DFT results

compound; case; functional; remark; formation energy (against H2(g)) [eV]; change in adsorption energy from the clean surface (positive if weaker) [eV]
H adatom on Mo(110) precovered with 10.7 Si atoms per nm²; slab area 1.12 × 10⁻¹⁴ cm² per cell; r2SCAN+rVV10//rev-vdW-DF2; the same calculation in rev-vdW-DF2 missed its lab check on clean surfaces; -0.62; 0.20